{"compound": "ZrTaSnS₆", "space_group": "P3m1, trigonal", "method": "HSE06+D3(BJ)", "formation energy [eV per atom]": -1.20}
{"compound": "TiSnS3Se", "space_group": "C2/m", "method": "DFT-r2SCAN", "formation energy [eV per atom]": -0.91}
{"compound": "MgGaAl", "space_group": "I4mm, tetragonal", "method": "SCAN", "formation energy [eV per atom]": -0.05}
{"compound": "Cd₄S₂SeTe", "space_group": "I-42m, tetragonal", "method": "DFT (LDA)", "formation energy [eV per atom]": -0.55}
{"compound": "Pt₂SSeTe₂", "space_group": "R3m, rhombohedral", "method": "rVV10", "formation energy [eV per atom]": -0.02}
{"compound": "TiMoPtAl₃", "space_group": "Amm2, orthorhombic", "method": "r²SCAN+SOC", "formation energy [eV per atom]": -0.62}
{"compound": "AsPO4", "space_group": "Cmcm", "method": "DFT (LDA)", "remark": "doubtful: it relaxed to a cell whose proportions differ from the given one's by over 8%", "formation energy [eV per atom]": -2.02}
{"compound": "TaPt₂Ag", "space_group": "I4/mmm, tetragonal", "method": "LAK", "formation energy [eV per atom]": -0.38}
{"compound": "Pt₅Mg", "space_group": "P4/mmm, tetragonal", "method": "DFT-HSE06", "formation energy [eV per atom]": -0.33}
{"compound": "Na₂SnZrSe₂S₂", "space_group": "P2/m, monoclinic", "method": "DFT-PBEsol", "formation energy [eV per atom]": -1.14}
{"compound": "VNb₂TaC₄", "space_group": "Pmm2, orthorhombic", "method": "DFT-PBEsol", "formation energy [eV per atom]": -0.58}
{"compound": "InGa₄P₂As₃", "space_group": "R3m, rhombohedral", "method": "DFT-r2SCAN", "formation energy [eV per atom]": -0.44}
{"compound": "InAlBSb3", "space_group": "Pmn21", "method": "DFT-r2SCAN", "formation energy [eV per atom]": 0.09}
{"compound": "CsTl2I3", "space_group": "P-3m1", "method": "PET-OMAD-S (machine-learned potential)", "formation energy [eV per atom]": -1.02}
{"compound": "Sr₃CaSb₈", "space_group": "Cm, monoclinic", "method": "AM05", "remark": "doubtful: it includes the strain energy of another functional's geometry", "formation energy [eV per atom]": -0.66}
{"compound": "LaYAg₂Te₄", "space_group": "P2₁, monoclinic", "method": "r²SCAN+D3(BJ)", "formation energy [eV per atom]": -1.12}
{"compound": "Sr₂LaFe₂RuO₉", "space_group": "P-3m1, trigonal", "method": "vdW-DF-C09", "remark": "doubtful: it includes the strain energy of another functional's geometry", "formation energy [eV per atom]": -2.51}
{"compound": "Sc₂Co₄BCSi₂", "space_group": "Amm2, orthorhombic", "method": "PET-OMat-S (machine-learned potential)", "formation energy [eV per atom]": -0.58}
{"compound": "MoW₂H₃", "space_group": "Cmcm, orthorhombic", "method": "RPA@r²SCAN", "formation energy [eV per atom]": 0.17}
{"compound": "BaSrO₂", "space_group": "P4/mmm, tetragonal", "method": "DFT-r2SCAN", "formation energy [eV per atom]": -2.82}
{"compound": "AgPd2Sn", "space_group": "P4mm", "method": "DFT-PBEsol", "formation energy [eV per atom]": -0.22}
{"compound": "CsKAuSb", "space_group": "P2₁/m, monoclinic", "method": "rev-vdW-DF2", "formation energy [eV per atom]": -0.51}
{"compound": "CuGaSTe", "space_group": "I2₁2₁2₁, orthorhombic", "method": "DFT-r2SCAN", "formation energy [eV per atom]": -0.47}
{"compound": "Ba2GaSbO6", "space_group": "Fm-3m", "method": "DFT-HSE06", "formation energy [eV per atom]": -2.28}